Crystal & Symmetry & Case & Theory & Mean separation of the defect's aluminum atom from 3 neighbouring carbon atoms [Å] \\
\hline
4H-carborundum & P6$_3$mc & V$_{C}$–Al$_{Si}$ complex, 4H, q = -2, Cs symmetry & HSE06 at r2SCAN's lattice & 2.068 \\